First-principles data

| formula | case | method | remark | isotropic ¹¹⁹Sn hyperfine coupling a [MHz] | axial ¹¹⁹Sn hyperfine coupling b (A∥ = a + 2b) [MHz] |
|---|---|---|---|---|---|
| rutile tin(IV) oxide | substitutional Rh on the Sn site, charge 0, spin 1/2, about D2h symmetry, nucleus: Sn with 6 O at 2.06 to 2.07 Å, 4.76 Å from the atom with the most spin, mean of 4 alike | HSE06 | the isotropic part lacks core polarization | 1.36 | -0.27 |